Computed values

formula; system; functional; remark; E_seg(6→4), negative = favourable [eV]
H-covered GaN(0001); neutral P atom on N's site, H on three top atoms in four, 1.05 nm² cell; rev-vdW-DF2//r2SCAN+rVV10; "r2SCAN+rVV10 missed its lab check; includes a rearrangement of the surface"; -0.26